At the r2SCAN+rVV10 level, bis(ethylcyclopentadienyl)ruthenium adsorbed on a full inhibitor layer of N,N-dimethylaniline (bound by PhNMe2 → C8H10N* + ½ H2; 2.2 per nm²), less one molecule per cell, on TiN (100), bare (1.78 nm² cell) (remark: its electronic state is in doubt) shows a shortest C–Ti distance between the molecule and the surface (C in the molecule, Ti in the surface) of 2.89 angstrom, a vertical distance of the precursor's Ru above the undisturbed layer's highest heavy atom of 0.0 angstrom and a total Bader charge of the adsorbed molecule of -0.05 e.